r2SCAN predicts that orthorhombic CsH2F3 [P212121] has a C44 of 3.4 GPa, a C55 of 4.6 GPa and a C66 of 4.4 GPa.
r2SCAN predicts that monoclinic Y8Se3S4 [C2/m] has a C44 of 26.9 GPa, a C55 of 25.7 GPa, a C66 of 26.1 GPa, a C15 of 1.8 GPa, a C25 of 0.4 GPa and a C35 of 1.9 GPa.
r²SCAN+U gives CaMnO3 [P6322] a C11 of 174 GPa, a C12 of 86.0 GPa, a C13 of 54.9 GPa, a C33 of 321 GPa and a C44 of 55.4 GPa.
r2SCAN gives Ni3Ir [Pnma] a C44 of 90.1 GPa, a C55 of 104 GPa and a C66 of 88.3 GPa.